Calculations on LaRu2Si2N (I4/mmm, tetragonal) with r²SCAN+SOC yield a density of states within about 0.2 eV of the Fermi energy of 0.239 states/eV per atom.

Calculations on a (010)-oriented In5P2Sb3 surface (Immm, orthorhombic) (5.8 Å thick layer) with HSE06 yield a density of states within about 0.2 eV of the Fermi energy of 0.457 states/eV per atom.

Calculations on a (100)-oriented film of VTaC2 (with a thickness of about 13 Å) with HSEsol yield a density of states within about 0.2 eV of the Fermi energy of 0.296 states/eV per atom.

Calculations on Mg2Au4AgAl (R-3m) with PBEsol yield a density of states within about 0.2 eV of the Fermi energy of 0.259 states/eV per atom.

With r2SCAN, we obtain for a (101)-oriented TiZn surface (P4/mmm, tetragonal) (13.5 Å thick layer) a density of states within about 0.2 eV of the Fermi energy of 1.131 states/eV per atom.

Calculations on a (010)-oriented Zr6IrCu5 surface (Cmmm, orthorhombic) (20.4 Å thick layer) with HISS yield a density of states within about 0.2 eV of the Fermi energy of 0.811 states/eV per atom.

With PBEsol, we obtain for a (100) film of Pd4Au4Bi (about 9 Å thick (on the ordered crystal's own axes), with Cd for the outermost Au) a density of states within about 0.2 eV of the Fermi energy of 0.567 states/eV per atom.

Calculations on a (110)-oriented Ti3Ni2 surface (P4/mmm, tetragonal) (8.4 Å thick layer) with HSE06 yield a density of states within about 0.2 eV of the Fermi energy of 0.482 states/eV per atom.

Calculations on a (110)-oriented FeRhPdZn surface (F-43m, cubic) (4.2 Å thick layer) with r²SCAN+rVV10 yield a density of states within about 0.2 eV of the Fermi energy of 0.521 states/eV per atom, a spin polarization ratio near the Fermi energy of -42.54 % and a largest on-site spin moment of 3.499 μ_B.

With MS0, we obtain for the (0001) surface of Nb3Se4 (P63/m) (8.6 Å film) a density of states within about 0.2 eV of the Fermi energy of 0.768 states/eV per atom.

Calculations on a (010)-oriented Ba2Au2Sn surface (Immm, orthorhombic) (9.6 Å thick layer) with r2SCAN (remark: doubtful) yield a density of states within about 0.2 eV of the Fermi energy of 0.311 states/eV per atom.

Calculations on the (100) surface of Ti6C2N (P42/mnm) (9.9 Å film) with HSE06 yield a density of states within about 0.2 eV of the Fermi energy of 0.402 states/eV per atom.

With PBEsol, we obtain for a (10-10)-oriented NbIr3 surface (P63/mmc, hexagonal) (9.6 Å thick layer) a density of states within about 0.2 eV of the Fermi energy of 0.877 states/eV per atom.

With PBEsol, we obtain for a (100)-oriented film of Mg2ScSn3 (t_film ≈ 9 Å, surface ∥ parent {110}_tet) a density of states within about 0.2 eV of the Fermi energy of 0.552 states/eV per atom.

Calculations on MgAuP (P3m1, trigonal) with PBEsol yield a density of states within about 0.2 eV of the Fermi energy of 0.199 states/eV per atom, a Hill shear modulus of 18.79 GPa, an aggregate Young's modulus Y (VRH) of 52.16 GPa, an elastic constant C11 of 124.6 GPa, an elastic constant C12 of 79.41 GPa and an elastic constant C13 of 33.00 GPa.

Calculations on the (001) surface of Zr2Sn (Pnma) (4.6 Å film) with r²SCAN+SOC yield a density of states within about 0.2 eV of the Fermi energy of 1.088 states/eV per atom.